Ag₂AsS₃ [#8] by DFT-r2SCAN -> DOS near EF (about ±0.4 eV) 0.341 states/eV per atom
Co₅Rh₄ [#139] by DFT-r2SCAN -> DOS near EF (about ±0.4 eV) 0.988 states/eV per atom, spin polarization ratio near the Fermi energy -45.32 %, largest local magnetic moment (spin contribution) 2.099 μ_B
tetragonal Pt₂Si, substitutional rhenium on the silicon site, sublattice concentration 1/8 by DFT-PBEsol -> DOS near EF (about ±0.4 eV) 0.389 states/eV per atom, spin polarization ratio near the Fermi energy 15.86 %, total spin moment ms of the cell 1.771 μ_B, largest local magnetic moment (spin contribution) 1.175 μ_B
Al₅AsInN₅ [#156], substitutional lead on the indium site, sublattice concentration 1/4 by DFT-HSE06 -> DOS near EF (about ±0.4 eV) 0.061 states/eV per atom
Ba₂IrMnO₆ [#225], neutral manganese monovacancy, 40-atom supercell by DFT-r2SCAN (remark: doubtful) -> DOS near EF (about ±0.4 eV) 0.372 states/eV per atom, spin polarization ratio near the Fermi energy 45.91 %, total spin moment ms of the cell 21.4 μ_B
AgAlCu₂ [#99], neutral silver monovacancy, 32-atom supercell by DFT-r2SCAN -> DOS near EF (about ±0.4 eV) 0.271 states/eV per atom
Ge₂W [#139], substitutional arsenic on the germanium site, sublattice concentration 1/18 by r²SCAN+SOC -> DOS near EF (about ±0.4 eV) 0.239 states/eV per atom
In₄SbSe₃ [#139], neutral selenium monovacancy (site 1 of 2), 32-atom supercell by HISS -> DOS near EF (about ±0.4 eV) 0.247 states/eV per atom